First-principles data

ferroelectric LiNbO3 in R3c, interstitial Cu; DD-RSH-CAM; nearest-neighbour Cu–O distance, charge state +5 1.90 Å
H-precovered Si0.75Ge0.25(001)-(2×1), reaction site excepted, under −1.0% epitaxial strain to match Si, reaction Cl* + H* → HCl(g) (recombinative desorption) at the two atoms of one dimer (Ge-Cl and Ge-H), 2.36 nm² surface cell; RPBE//r2SCAN+rVV10 (remark: r2SCAN+rVV10 missed its lab check on barriers; one random arrangement of the alloy); activation energy 1.59 eV; backward barrier from the adsorbed products 0.06 eV; overall energy barrier including desorption (largest rise from any state to a later one) 1.59 eV
gaseous Zr(OEt)4; PBE0-D3(BJ); electric dipole moment 0.06 D; orbital energy of the HOMO -7.40 eV; calculated ε_LUMO − ε_HOMO 7.14 eV; vibrational zero-point energy 734.0 kJ mol⁻¹; molar entropy under standard conditions of pressure, 298 K 624 J/(mol K); harmonic frequency of the strongest IR band 1201 1/cm
H/Si(001)-(2×1) with one Ga atom at the nearest like surface site not directly bonded to the active site, reaction H* + H* → H2(g) (recombinative desorption) at the two atoms of one dimer (Si-H and Si-H), no H bonded to Ga, surface unit cell of 2.36 nm²; transition-state theory on HSE06-D3(BJ)//r2SCAN+rVV10 (remark: r2SCAN+rVV10 missed its lab check on barriers); log10 k (k in s⁻¹) at 400 °C -5.8; log10 k (k in s⁻¹) at 600 °C -1.4; log10 k (k in s⁻¹) at 800 °C 1.4; log10 k (k in s⁻¹) at 1000 °C 3.3
hydroxylated m-HfO2(-111) slab with 2.3 singly coordinated and 2.3 bridge-bonded OH groups per nm² of surface, O atom (bonded to C, and to Hf of the surface) of intact adsorbed benzaldehyde, adsorbed at a surface density of 0.76 × 10¹⁴ per cm²; PBEsol ΔSCF on r2SCAN+rVV10 geometries (remark: not checked against measurements); core-level O 1s binding-energy shift (relative to O bonded to C in gaseous benzaldehyde) 0.48 eV
antipolar Pbca-ZrO2 with 6.25% of the host cations replaced by germanium, lattice-matched to the polar phase's (001) plane under +3% biaxial strain, own minimum-energy orientation, cation disorder from a single Zr30Ge2O64 SQS; DFT-r2SCAN (remark: not checked against measurements); pseudocubic short-axis length 4.912 Å; middle pseudocubic lattice parameter 5.205 Å; longest cell edge in the pseudocubic setting 5.478 Å
Al3Nb in I4/mmm, randomly distributed Nb vacancies, D0₂₂ structure, 6.2 defects per 100 lattice sites, i.e. 25% of the Nb sublattice, static lattice, directionally averaged; PBEsol + Kubo-Greenwood (remark: not checked against measurements; the true value may be far higher, owing to localization; may be somewhat high, as the method gives the perfect crystal a resistivity too; the host has few or slow carriers, so it may be off severalfold); residual electrical resistivity 338 μΩ-cm; specific residual resistivity of the defects ρ_0/c 54 μΩ cm per % of sites
isolated neutral Hf–Ta diatomic system, lowest-energy state found, with respect to the isolated atoms; scalar-relativistic Hartree-Fock (remark: not checked against measurements); potential energy of interaction with the atoms 0.4 Å apart 9976.3 eV; potential energy of interaction with the atoms 0.45 Å apart 6945.4 eV; potential energy of interaction with the atoms 0.5 Å apart 4897.0 eV; potential energy of interaction with the atoms 0.6 Å apart 2496.2 eV; potential energy of interaction with the atoms 0.7 Å apart 1330.9 eV; potential energy of interaction with the atoms 0.8 Å apart 750.7 eV
wurtzite AlN, phosphorus-on-aluminum substitution, charge -1, spin 1/2, about Cs symmetry, nucleus: Al with 4 N at 1.87 to 1.94 Å, 3.09 Å from the atom with the most spin, mean of 2 alike; PBEsol on HSE06 geometries (remark: this charge is never the stable one); ²⁷Al quadrupolar coupling constant 3.82 MHz; spin density integrated over the atom's Voronoi cell 0.006 electrons
Ir(111) with 3.9 Br per nm² on its terrace, etch step *IrBr2 + *Br → IrBr3(g) (the Ir is an adatom, and takes Br from the terrace), 1.02 nm² cell; rev-vdW-DF2//r2SCAN+rVV10 (remark: not checked against measurements; a structure isn't fully relaxed; its electronic state is in doubt; the open-shell product is less sure); desorption energy of the gaseous product from its lowest adsorbed form found 4.68 eV
hexagonal wurtzite AlN with a cation-site Ca fraction of 2.08% and an anion-site O fraction of 2.08%, unstressed single-domain crystal, disorder represented by a single Al47CaN47O quasirandom cell; DFT (LDA) (remark: not checked against measurements); piezoelectric stress constant e33 1.69 C/m²; piezoelectric stress constant e31 -0.67 C/m²; piezoelectric stress constant e15 -0.37 C/m²; effective piezoelectric stress coefficient e31,f of a clamped film -1.22 C/m²
underdense amorphous InGaZnO4 of density 5.24 g/cm³, O atom (neighbours Ga at 1.84 Å (which has 4 O), In at 2.08 Å (5 O), In at 2.18 Å (5 O)), quenched, defect-free, sample ID 6; LAK ΔSCF on r2SCAN geometries (remark: not checked against measurements; a learned potential made the glass); O 1s core-level shift (CLS) from the mean O binding energy in the pristine film 0.43 eV
In-Ga-Zn oxide (amorphous, 4:2:3 metal atomic ratio), In atom (bonded to 5 O at 2.06 to 2.21 Å), quenched, defect-free, sample ID 5; r2SCAN with semicore states (remark: such values missed their lab check, which had only other elements; a learned potential made the glass); C_Q(¹¹⁵In) 137 MHz
wurtzite GaN alloyed with Zn and Ti at 16.7% and 16.7% of the cation sites, respectively, (0001) film, ε_xx = ε_yy = 0%, single SQS cell (Ga32Zn8Ti8N48); DFT-PBEsol (remark: the same calculation in r2SCAN+rVV10 missed its lab check); ε_∞ perpendicular to c 6.77; electronic dielectric constant along [0001] 7.07
non-crystalline Ta2O5 with 4.7 surface OH groups per square nanometer, bis(ethylcyclopentadienyl)ruthenium adsorbed on a full inhibitor layer of acetic acid (bound by AcOH + OH* → C2H3O2* + H2O; 3.9 per nm²), less one molecule per cell,, 1.27 nm² supercell; transition-state theory on optB88-vdW//r2SCAN+rVV10 (remark: not checked against measurements; one patch of a glass that a learned potential made; the slab has a lower form; with estimated vibrations); Arrhenius desorption activation energy of the intact molecule at 250 °C 1.59 eV; log10 of the first-order rate constant for molecular desorption in s⁻¹ at 150 °C -0.7; log10 of the first-order rate constant for molecular desorption in s⁻¹ at 250 °C 3.0; log10 of the first-order rate constant for molecular desorption in s⁻¹ at 350 °C 5.4
second intermediate in the aqueous cleavage of the In-O bond of In(OH)2(H2O)-OZn(OH)(H2O)2 (a cluster model of an oxide of In, Ga, Zn or Sn, such as IGZO or ITO) by oxalic acid, 3 further explicit waters, etchant at 1 mol/L, a path on which the metal first binds the new group; at this point: with the bond whole and a new group other than water on the metal; B3LYP-D4/C-PCM; r(In–O_leaving) 2.173 Å
alpha-Al2O3 in R-3c, gadolinium-on-aluminum substitution; DFT-HSE06; nearest-neighbour Gd–O distance, charge state +2 2.09 Å; off-centre displacement of the Gd atom at charge +2 0.44 Å; nearest-neighbour Gd–O distance, charge state +1 2.08 Å; off-centre displacement of the Gd atom at charge +1 0.44 Å; nearest-neighbour Gd–O distance, charge state 0 2.06 Å; off-centre displacement of the Gd atom at charge 0 0.42 Å
clean TiN(100) vs. amorphous Si3N4 (4.3 NH2/nm², 4.3 NH/nm²), initial uptake of tricarbonyl(trimethylenemethane)ruthenium after the inhibitor hexanethiol (100 Pa; a full layer wherever it stays), partial pressure of the precursor: 10 Pa; transition-state theory on r2SCAN+rVV10 (no better than guessing on published processes) (remark: this method missed its lab check on sticking probabilities; first steps on ideal surfaces, not a film's selectivity; one patch of a glass that a learned potential made; the limits are for a further step that takes 1 s or no time; the slab has a lower form; this approach missed its lab check on selectivity; uptake on Si3N4 is rough; uptake on TiN(100) may be too low); lower bound of log10 of the TiN(100)-to-Si3N4 uptake-rate ratio at 150 °C -74.0; lower bound of log10 of the TiN(100)-to-Si3N4 uptake-rate ratio at 250 °C -60.2; lower bound of log10 of the TiN(100)-to-Si3N4 uptake-rate ratio at 350 °C -50.8; upper end of the estimated range of log10 of the TiN(100)-to-Si3N4 uptake rate ratio at 150 °C -69.9; upper end of the estimated range of log10 of the TiN(100)-to-Si3N4 uptake rate ratio at 250 °C -55.2; upper end of the estimated range of log10 of the TiN(100)-to-Si3N4 uptake rate ratio at 350 °C -46.7
wurtzite Ga0.75Sc0.25N containing 12.5 at.% gadolinium relative to total cations, zero stress, one Ga30Sc12Gd6N48 special quasirandom structure (SQS); r2SCAN+rVV10; effective CN of Ga 3.9; mean interatomic distance from Ga to its bonded neighbors 1.966 Å; effective CN of Gd 4.1; mean interatomic distance from Gd to its bonded neighbors 2.253 Å; effective CN of Sc 4.0; mean interatomic distance from Sc to its bonded neighbors 2.091 Å
isolated neutral Si–Cu diatomic system, unrestricted formalism, lowest electronic state obtained; scalar-relativistic r2SCAN; ⟨S^2⟩ at 0.5 Å separation 0.76; ⟨S^2⟩ at 0.6 Å separation 0.76; ⟨S^2⟩ at 0.7 Å separation 3.76; ⟨S^2⟩ at 0.8 Å separation 3.76; ⟨S^2⟩ at 0.9 Å separation 3.75; ⟨S^2⟩ at 1 Å separation 3.76
trisilylamine adsorbed on bare monoclinic ZrO2(-111), coverage 0.75 per nm², intact; HSE06-D3//r2SCAN+rVV10 (remark: not checked against measurements; at best metastable, as a reacted form is lower in r2SCAN+rVV10); E_ad (negative values indicate attraction to the surface) -2.00 eV
SiO2 glass with six Si atoms per OH group (represented by Si36O75H6), reaction Si-O + HCl → Si-Cl + H-O of one molecule with one Si-O bond, attack on Si bonded to 4 O, cleaving one typical 1.64 Å bond to O that bridges 2 Si at 132°; transition-state theory on r2SCAN+rVV10 (remark: not checked against measurements; the glass is a bond-switching model; the highest of 2 saddles; no tunnelling or back reaction); base-10 logarithm of the ZPE-inclusive rate prefactor in s⁻¹ at 25 °C 12.1; log10 of the reaction rate constant k in s⁻¹ at 400 °C, starting from the molecular precursor state beside the bond -2.7; base-10 logarithm of the ZPE-inclusive rate prefactor in s⁻¹ at 400 °C 11.5; log10 of the reaction rate constant k in s⁻¹ at 900 °C, starting from the molecular precursor state beside the bond 3.2; base-10 logarithm of the ZPE-inclusive rate prefactor in s⁻¹ at 900 °C 11.3
gas-phase dissociative ionization e⁻ + MeNH2 → NHMe⁺ (rearranged) + H + 2 e⁻, parent molecule: methylamine; PBE0-D3(BJ)//ωB97X-D3(BJ); minimum energy thermochemically required for the reaction at 0 K 10.14 eV
In-Ga-Zn oxide (amorphous, 1:1:2 metal atomic ratio), Zn atom (neighbours O at 1.90, 1.93 and 1.98 Å; nearest metal Ga at 3.08 Å; 2.06 Å from the defect) at an O vacancy (charge +1; the missing O was bonded to 1 Ga and 3 Zn; nearest metals Ga at 1.6 Å, Zn at 2.0 Å, Zn at 2.1 Å, Zn at 2.3 Å and Zn at 3.3 Å); HSE06 on r2SCAN geometries (remark: not checked against measurements; a learned potential made the glass; the isotropic part lacks core polarization; this form is never the stable one in HSE06); A_iso(⁶⁷Zn) 31.3 MHz; principal value of A(⁶⁷Zn) with the smallest magnitude 26.6 MHz; principal ⁶⁷Zn hyperfine coupling constant of intermediate magnitude 27.5 MHz; largest-magnitude principal value of the ⁶⁷Zn hyperfine tensor 39.7 MHz
amorphous oxide of In and Ga in the atomic ratio 2:1, In atom (bonded to 6 O; 3.92 Å from the defect) at an O vacancy holding one H (charge +1; as H on metal; the missing O was bonded to 3 In and 1 Ga; nearest metals In at 2.1 Å, Ga at 2.1 Å, In at 2.4 Å, In at 2.6 Å and In at 3.3 Å); DFT-r2SCAN (remark: such values missed their lab check, which had only other elements; a learned potential made the glass); C_Q(¹¹⁵In) 118 MHz; η (EFG) 0.28
α-cristobalite SiO2(101) with 4.9 Si-CH3 per nm², etch step (*O)3Si(CH3) + HF(g) → (*O)3SiF + CH4(g) (HF replacing CH3), 1.63 nm² cell; RPBE//r2SCAN+rVV10 (remark: r2SCAN+rVV10 missed its lab check on barriers); activation energy from the adsorbed state 2.08 eV; transition state energy with respect to the separated reactants 1.88 eV; backward barrier from the adsorbed product state 3.49 eV
bixbyite In2O3, phosphorus-on-oxygen substitution, total magnetic moment 1 μB for q = +2 and 0 μB for q = +1; DD-r2SCAN (remark: it has rearranged away from the named sites; one charge is never the lowest (negative U); the host also self-traps holes; such barriers missed their lab check, and real ones can be far lower); Marcus barrier height for hole trapping at the defect with charge +1 0.39 eV
perovskite SrTiO3 with 1 La for Sr and 1 Al for Ti in 4 formula units, lowest arrangement found, (111) film clamped to the lattice of SrRuO3, space group P1; DFT (LDA) (remark: not checked against measurements; for one orientation of the dopants); strain energy with respect to the stress-free structure 13.5 meV per formula unit; average in-plane stress σ_avg (> 0 for tension) 3.5 GPa; misfit strain u_m (biaxial, u_m > 0 for tension) 1.01 %
Ru(0001) slab with a C6H6 adsorbate layer, surface cell area 1.02 nm²; rev-vdW-DF2; work function at a coverage of 1.0 per nm² 4.29 eV; mean atoms-in-molecules (Bader) net charge per adsorbate at 1.0 per square nanometre -0.34 e; work function at a coverage of 2.0 per nm² 3.84 eV; mean atoms-in-molecules (Bader) net charge per adsorbate at 2.0 per square nanometre -0.49 e; work function at a coverage of 2.9 per nm² 3.55 eV; mean atoms-in-molecules (Bader) net charge per adsorbate at 2.9 per square nanometre -0.56 e
InGaZnO4 (R3m) containing 3.1×10²¹ cm⁻³ of W_Zn defects (25% of Zn sites), Ga and Zn ordered into separate layers, periodic C_1h impurity centers in the neutral charge state, lattice vectors from r2SCAN before doping, SOC off; TASK on r2SCAN geometries (remark: not checked against measurements; another form is close in energy, and other methods may prefer it; its carriers are neither clearly free nor bound; the conduction band edge is ill-defined); lowest majority-spin CBM sublevel shift (doped minus undoped) -0.617 eV; spectral weight of the lowest majority-spin level of the split conduction band minimum 67 %; 2nd-lowest majority-spin CBM sublevel shift (doped minus undoped) 0.003 eV; spectral weight of the second-lowest level into which the conduction band edge splits (majority spin) 19 %; shift on doping of the third-lowest level into which the conduction band edge splits (majority spin) 1.087 eV; spectral weight of the third-lowest level into which the conduction band edge splits (majority spin) 12 %
SiFN(CH3)2(ads) → N(CH3)2(ads) + SiF(ads) on NiSi2(111) with Si termination; r2SCAN+rVV10//rev-vdW-DF2 (remark: not checked against measurements); Δ_rE for separately adsorbed species 0.48 eV
a (100) superlattice of rutile TiO2 and SnO2, 5 and 1 cation planes in turn, stress-free, space group P2, the ideal rutile cell's axes, single domain at 0 K and fixed strain; DFT-PBEsol (remark: the same calculation in r2SCAN+rVV10 missed its lab check; the rutile cell can't hold a distortion that may lower it; functionals disagree on whether it's polar; the cell is polar, so this may be a frozen ferroelectric's response; undoped rutile TiO2 comes out much too soft); avg. static dielectric constant κ 136; static permittivity ε_⊥ perpendicular to the layers 57.7; zero-frequency relative permittivity along a 57.7; zero-frequency dielectric constant for E ∥ b 102; static dielectric tensor component ε_cc 248